Task: estimate the r2SCAN meta-GGA result for hexagonal Sc6NiAl2 (P-62m).
Answer: enthalpy of formation -0.35 eV per atom

Task: estimate the r2SCAN meta-GGA result for hexagonal DyCuSi (P63/mmc).
Answer: enthalpy of formation -0.74 eV per atom

Q: What does r2SCAN+rVV10 give for monoclinic RaHCl3 (P21/c)?
A: The enthalpy of formation is -1.99 eV per atom.

Task: estimate the r2SCAN meta-GGA result for tetragonal La2Mg2Rh4B (I4/mmm).
Answer: enthalpy of formation -0.57 eV per atom